formula  space group  experiment  theory  remark  result
InGaAl4P6  P3m1  -  PBEsol  -  mean electronic relative permittivity 9.089
ordered LuAl0.5Ga0.5O3  R3  -  PBE  -  mean electronic relative permittivity 4.231; long-wavelength refractive index (mean over directions) 2.057; birefringence (extraordinary less ordinary index) -0.042
ordered ScAl0.5Ga0.5O3  R3  -  PBEsol  -  mean electronic relative permittivity 4.414; long-wavelength refractive index (mean over directions) 2.101; birefringence (extraordinary less ordinary index) -0.060
Ag3NbTe2S2  Cmm2  -  PBEsol  -  mean electronic relative permittivity 6.810; long-wavelength refractive index (mean over directions) 2.610
BN  F-43m  electronic permittivity = 4.5 (cubic, 300 K)  PBE  -  mean electronic relative permittivity 4.547
Y2Sc2AlN5  Cm  -  PBE  doubtful  mean electronic relative permittivity 9.569; long-wavelength refractive index (mean over directions) 3.093
Rb2PtCl3Br3  R3m  -  AM05  -  mean electronic relative permittivity 3.348
ordered Hf0.5Zr0.5S2  Pc  -  PBEsol  doubtful  mean electronic relative permittivity 12.78; long-wavelength refractive index (mean over directions) 3.575
BaCaZrHfO6  F-43m  -  PBEsol  -  mean electronic relative permittivity 4.708; long-wavelength refractive index (mean over directions) 2.170; birefringence (extraordinary less ordinary index) 0.000
ordered Rb0.25Na0.75H  Pm-3m  -  PBE  -  mean electronic relative permittivity 3.155; long-wavelength refractive index (mean over directions) 1.776; birefringence (extraordinary less ordinary index) 0.000
PbTiO3  I4/mcm  PbTiO3 (P4mm): electronic permittivity = 7 (300 K); PbTiO3 (tetragonal, P4mm): refractive index = 2.75 (at 589 nm)  PBEsol  -  mean electronic relative permittivity 8.646; long-wavelength refractive index (mean over directions) 2.941
NaAg3I4  P-43m  -  PBE  -  mean electronic relative permittivity 4.247